DFT results

Task: estimate the GGA-PBE result for hexagonal YbPt2Sb (space group P63/mmc, hexagonal).
Answer: density 13.77 g/cm³, energy above competing phases 68 meV/atom, cohesive energy 4.65 eV/atom and states at Fermi level 1.21 per eV per atom

Task: estimate the r²SCAN result for orthorhombic LaYGe3 (space group Pmma, orthorhombic).
Answer: volume 24.1 Å³ per atom

Q: What does r²SCAN give for Ca2LaRuO6 (space group Cmc21)?
A: The energy of formation is -2.55 eV per atom.

Q: What does r²SCAN give for monoclinic MnVO3 (space group Cc, monoclinic)?
A: The largest atomic moment is 3.35 μB, the magnetisation is 0.00 T and the lead of parallel spins over the best other order is -8 meV per magnetic atom.